Computed values

| Crystal | Symmetry | System | Method | Distance from the Pd atom to its nearest neighbour, Sb (charge 0) [Å] | Displacement of the Pd atom from the lattice site (charge 0) [Å] |
|---|---|---|---|---|---|
| zinc-blende InSb | F-43m | Pd on In's site | DD-RSH-CAM | 2.59 | 0.01 |